DFT results

Q: What does PBEsol on HSE06 geometries give for a defect pair of substitutional S on the O site and substitutional Ga on the Si site in low quartz (O₂Si) (charge 0, spin 1/2, about C1 symmetry, nucleus: S with 1 Si at 2.12 Å and 1 Ga at 2.34 Å, part of the defect and with the most spin) (remark: the isotropic part lacks core polarization)?
A: The isotropic hyperfine parameter a for ³³S is 18.3 MHz and the b(³³S) [A∥ = a + 2b] is 72.9 MHz.

Task: estimate the PBEsol on HSE06 geometries result for S on C's site in 4H-SiC [P63mc] (4H polytype, charge +1, spin 1/2, on the hexagonal site of C, about Cs symmetry, nucleus: S with 4 Si at 2.18 to 2.31 Å, part of the defect, 2.31 Å from the atom with the most spin) (remark: the isotropic part lacks core polarization).
Answer: isotropic hyperfine parameter a for ³³S 53.1 MHz and b(³³S) [A∥ = a + 2b] 1.30 MHz

Task: estimate the DD-PBE0 on HSE06 geometries result for substitutional S on the N site in wurtzite AlN [P6₃mc, No. 186] (charge 0, spin 1/2, about Cs symmetry, nucleus: S with 4 Al at 2.21 to 2.31 Å, part of the defect, 2.31 Å from the atom with the most spin) (remark: the isotropic part lacks core polarization).
Answer: isotropic hyperfine parameter a for ³³S -0.60 MHz and b(³³S) [A∥ = a + 2b] 0.09 MHz

Task: estimate the DFT-HSE06 result for a defect pair of substitutional S on the P site and substitutional S on the P site in zinc-blende GaP [F4̄3m, No. 216] (charge +1, spin 1/2, about C2v symmetry, nucleus: S with 4 Ga at 2.38 to 2.53 Å, part of the defect, 2.53 Å from the atom with the most spin, mean of 2 alike) (remark: this charge is never the stable one; the isotropic part lacks core polarization).
Answer: isotropic hyperfine parameter a for ³³S 120 MHz and b(³³S) [A∥ = a + 2b] 6.26 MHz